Relaxed structures from a DFT study of the reaction Ni(CH2CHCH2)(Cp)* → Ni(cyclo[CCHCHCHCH])(CH2CHCH2)* + H* on Ni/Si-terminated NiSi(111) precovered with 2.6 H per nm²

They can include metastable forms and reference structures, such as a clean host or a free molecule. Learned potentials proposed many of the starting structures, and made any amorphous part.

A slab (H3Ni42Si48), relaxed in rev-vdW-DF2 with the first 51 atoms held:
93
Lattice="12.2077 0 0 -3.6401 9.4845 0 0 0 27.5" pbc="T T F"
Si 10.925 0.632 6
Si 5.643 3.794 6
Si 0.36 6.955 6
Ni 10.224 2.833 6.214
Ni 4.942 5.995 6.214
Ni -0.341 9.156 6.214
Si 5.426 0.475 6.349
Si 0.144 3.637 6.349
Si 7.069 6.798 6.349
Si 1.746 1.488 6.425
Si 8.671 4.65 6.425
Si 3.389 7.811 6.425
Ni 3.874 2.291 6.56
Ni -1.409 5.453 6.56
Ni 5.516 8.614 6.56
Si 8.455 1.331 6.774
Si 3.172 4.492 6.774
Si -2.11 7.654 6.774
Ni 6.365 2.25 7.511
Ni 1.083 5.412 7.511
Ni 8.008 8.573 7.511
Ni -0.119 1.743 7.78
Ni 6.806 4.905 7.78
Ni 1.523 8.066 7.78
Si 9.998 2.662 8.517
Si 4.716 5.824 8.517
Si -0.567 8.985 8.517
Ni 2.372 1.702 8.731
Ni 9.297 4.863 8.731
Ni 4.015 8.025 8.731
Si 6.102 0.357 8.942
Si 4.499 2.505 8.866
Si 0.82 3.518 8.942
Si -0.783 5.667 8.866
Si 7.745 6.68 8.942
Si 6.142 8.828 8.866
Ni 8.229 1.16 9.077
Ni 2.947 4.321 9.077
Ni -2.336 7.483 9.077
Si 0.603 0.2 9.291
Si 7.528 3.361 9.291
Si 2.246 6.522 9.291
Ni 10.721 1.119 10.028
Ni 5.438 4.28 10.028
Ni 0.156 7.441 10.028
Ni 4.236 0.612 10.296
Ni -1.046 3.773 10.296
Ni 5.879 6.934 10.296
Si 2.147 1.531 11.033
Si 9.072 4.692 11.033
Si 3.789 7.854 11.033
Ni 6.722 0.56 11.218
Ni 1.433 3.738 11.244
Ni 8.337 6.89 11.288
Si 8.856 1.357 11.43
Si 3.585 4.513 11.43
Si -1.713 7.658 11.418
Si 6.802 8.711 11.417
Si 5.171 2.368 11.5
Ni 7.31 3.157 11.546
Si -0.115 5.546 11.477
Ni 0.388 0.007 11.573
Ni 2.029 6.332 11.583
Si -0.291 2.226 11.741
Si 6.588 5.366 11.778
Si 1.334 8.55 11.791
Ni -0.777 9.454 12.528
Ni 4.464 6.313 12.609
Ni 9.751 3.095 12.67
Ni -2.017 5.769 12.845
Ni 4.941 8.958 12.806
Ni 3.283 2.608 12.864
Si 6.585 0.27 13.633
Si 1.247 3.464 13.647
Ni 7.414 8.791 13.606
Ni 5.776 2.533 13.717
Ni 0.436 5.685 13.695
Si 8.134 6.552 13.675
Si 7.85 3.465 13.849
Ni -0.417 1.805 13.891
Si -2.678 9.455 13.931
Si 4.177 4.382 14.021
Ni 6.328 5.085 13.961
Si 2.558 6.415 13.958
Si -1.056 7.536 14.011
Ni 1.131 8.2 13.98
Si 9.609 1.113 14.087
Si 4.233 0.919 14.214
Si -1.126 4.086 14.285
Si 5.751 7.356 14.29
H 9.03 1.33 15.462
H -1.493 4.087 15.744
H 5.344 7.434 15.737
